r²SCAN+rVV10 predicts that the ligand transfer F* + Hhfac → hfac* + HF, which hands hfac to a top Hf atom (originally bonded to 5 F and 3 O) on fluorinated monoclinic HfO2(-111), with 18.3 F per nm² (1.31 nm² cell) (remark: the starting site has a lower form; the surface is metastable, as it has a lower form) has a product-state length of the new O-Hf bond of 2.06 Å.